Simulation summary

Ni2TiVO6 [R3] by PBE+U -> maximum atom-resolved spin moment 1.780 μ_B
Ag3CuNi2Sn2 [Pm], biaxial ε∥ = -1%, (001) plane by DFT (PBEsol) -> a-axis lattice constant 6.599 Å, unit cell dimension b 4.214 Å, c 8.862 Å, density 10.00 g/cc, nearest-neighbor distance averaged over all atoms 2.620 Å, shortest bond length from Ni to its first coordination sphere 2.502 Å